At the r2SCAN+rVV10 with HSE06 band edges level, F-43m CuCl(110) covered by Pm-3m LaCd(110) (remark: this method failed a lab check: a barrier's change between two metals on one substrate) shows an n-type Schottky barrier of 0.45 eV and a p-type Schottky barrier of 1.91 eV.

At the r2SCAN with HSE06 band edges level, HfW2 on Cd2SeTe(001) (remark: this method failed its lab check) shows an n-type Schottky barrier of 0.06 eV and a p-type Schottky barrier of 1.04 eV.

According to r2SCAN, As substituting for Si at the CoSi2(110)/Si(110) interface (impurity sheet density 1.59×10¹⁴ cm⁻²) (remark: an idealized interface; this method failed its lab check) has an electron SBH of 0.18 eV and a hole barrier height of 0.60 eV.

At the r2SCAN+rVV10 with HSE06 band edges level, R-3m RbNdS2(10-14) covered by Im-3m Nb(110) (remark: this method failed a lab check: a barrier's change between two metals on one substrate; 4f levels left out) shows an n-type Schottky barrier of 0.10 eV and a p-type Schottky barrier of 2.97 eV.

According to r2SCAN with HSE06 band edges, Si(100) covered by Y3Si5, with segregated Ga (remark: this method failed its lab check) has an n-type Schottky barrier of 0.30 eV and a p-type Schottky barrier of 0.82 eV.

At the HSE06 level, Al substituting for Si at the MoSi2(110)/Si(001) interface (impurity sheet density 1.12×10¹⁴ cm⁻²) (remark: an idealized interface; the same calculation in r2SCAN failed its lab check) shows an electron SBH of 0.79 eV and a hole barrier height of 0.36 eV.

At the r2SCAN with HSE06 band edges level, Ni2B on 3C-SiC(001) (remark: this method failed its lab check) shows an n-type Schottky barrier of 0.73 eV and a p-type Schottky barrier of 1.49 eV.

At the r2SCAN with HSE06 band edges level, Si(100) covered by ZrRu (remark: this method failed its lab check) shows an n-type Schottky barrier of 0.30 eV and a p-type Schottky barrier of 0.82 eV.

At the r2SCAN+rVV10 with HSE06 band edges level, monolayer antimonene on VTe2 (remark: this method failed a lab check: a barrier's change between two contacts, against spectra) shows an n-type Schottky barrier of 1.238 eV and a p-type Schottky barrier of 0.231 eV.

According to r2SCAN with HSE06 band edges, Si(100) covered by Er3Si5, with segregated F (remark: this method failed its lab check; 4f levels left out) has an n-type Schottky barrier of 0.17 eV and a p-type Schottky barrier of 0.95 eV.

At the r2SCAN level, Ge substituting for Si at the NiSi2(110)/Si(110) interface (impurity sheet density 1.59×10¹⁴ cm⁻²) (remark: an idealized interface; this method failed its lab check) shows an electron SBH of 0.33 eV and a hole barrier height of 0.45 eV.

According to r2SCAN+rVV10 with HSE06 band edges, Os(0001) deposited on KCl(001) (rock salt type) has an n-type Schottky barrier of 3.52 eV.

According to r2SCAN+rVV10 with HSE06 band edges, Pm-3m HoMg(100) on Pnma SrV2O6(001) (remark: this method failed a lab check: a barrier's change between two metals on one substrate; 4f levels left out) has an n-type Schottky barrier of 0.55 eV and a p-type Schottky barrier of 3.65 eV.

According to r2SCAN+rVV10 with HSE06 band edges, Pnma LaGaO3(110) covered by Imm2 Cu2GeTe3(121) (remark: this method failed a lab check: a barrier's change between two metals on one substrate) has an n-type Schottky barrier of 1.32 eV and a p-type Schottky barrier of 4.19 eV.

According to r2SCAN+rVV10 with HSE06 band edges, Fdd2 Sr3P4(010) covered by Pm-3m YMg(110) (remark: this method failed a lab check: a barrier's change between two metals on one substrate) has an n-type Schottky barrier of 0.20 eV and a p-type Schottky barrier of 1.30 eV.

At the r2SCAN+rVV10 with HSE06 band edges level, R-3 CrBr3(0001) covered by Fd-3m HfW2(111) (remark: this method failed a lab check: a barrier's change between two metals on one substrate) shows an n-type Schottky barrier of 1.09 eV and a p-type Schottky barrier of 1.91 eV.

According to r2SCAN+rVV10 with HSE06 band edges, Fd-3m C(111) covered by P6_322 Ni3N(0001) (remark: this method failed a lab check: a barrier's change between two metals on one substrate) has an n-type Schottky barrier of 4.45 eV and a p-type Schottky barrier of 0.86 eV.

According to r2SCAN+rVV10 with HSE06 band edges, R-3c Cr2O3(10-11) covered by Pm-3m LaSn3(100) (remark: this method failed a lab check: a barrier's change between two metals on one substrate) has an n-type Schottky barrier of 1.98 eV and a p-type Schottky barrier of 2.57 eV.

According to r2SCAN+rVV10 with HSE06 band edges, F-43m InAs(100) covered by I4_1/amd Mo2N(001) (remark: this method failed a lab check: a barrier's change between two metals on one substrate) has an n-type Schottky barrier of -0.14 eV and a p-type Schottky barrier of 0.43 eV.

At the r2SCAN+rVV10 with HSE06 band edges level, I-42d SiO2(001) covered by Pbcn Mo2C(111) (remark: this method failed a lab check: a barrier's change between two metals on one substrate) shows an n-type Schottky barrier of 3.06 eV and a p-type Schottky barrier of 4.77 eV.

According to r2SCAN+rVV10 with HSE06 band edges, Pmc2_1 InGaN2(100) [wurtzite (11-20)] covered by Im-3m Fe(100) (remark: this method failed a lab check: a barrier's change between two metals on one substrate) has an n-type Schottky barrier of -0.26 eV and a p-type Schottky barrier of 1.85 eV.

According to r2SCAN+rVV10 with HSE06 band edges, Cmc2_1 Cs2S3(110) covered by I4/mcm CuAl2(110) (remark: this method failed a lab check: a barrier's change between two metals on one substrate) has an n-type Schottky barrier of 1.91 eV and a p-type Schottky barrier of 0.51 eV.

According to r2SCAN with HSE06 band edges, 6H-SiC(0001) covered by TaV2 (remark: this method failed its lab check) has an n-type Schottky barrier of 1.14 eV and a p-type Schottky barrier of 1.77 eV.

According to r2SCAN with HSE06 band edges, CrP2 on AlN(0001) (remark: this method failed its lab check) has an n-type Schottky barrier of 2.08 eV and a p-type Schottky barrier of 3.53 eV.